First-principles data

- As7 Cu9 Mn3 Pr2 (P$\bar{6}$): r2SCAN meta-GGA net magnetic moment excluding 4f moments 4.84 μB per formula unit, non-4f contribution to the magnetisation 0.17 T, Fermi-level spin polarization in percent (4f moments excluded) -6
- Nd4 O22 Si4 V5 (P$\bar{1}$): r2SCAN+U net magnetic moment excluding 4f moments 9 μB per formula unit, non-4f contribution to the magnetisation 0.26 T